{"formula": "wurtzite GaN", "sg": "P63mc", "case": "Mn on Ga's site next to S on N's site, charge +1, Cs symmetry, local vibrational mode: the 2nd highest of 3, in a phonon gap", "xc": "PBEsol at r2SCAN's lattice", "remark": "its lab check passed, but had no case like this", "harmonic wavenumber [cm⁻¹]": 383}
{"formula": "OH-terminated amorphous InGaZnO4 (6.9 OH nm⁻²)", "case": "band of the O-C stretch of CH bonded to two C and O (mixed with the C-C stretch of CH3 bonded to C; one mode per cell) at the reacting site before the step O-AlMe(OiPr)* + H2O → O-Al(OH)(OiPr)* + CH4 (earlier: AlMe2(OiPr) monomer binds at O-H and loses Me as CH4), 1.2 nm² per periodic cell", "xc": "GGA-PBEsol", "remark": "such values missed their lab check in r2SCAN+rVV10; one small patch, and a learned potential made the glass", "harmonic wavenumber [cm⁻¹]": 944}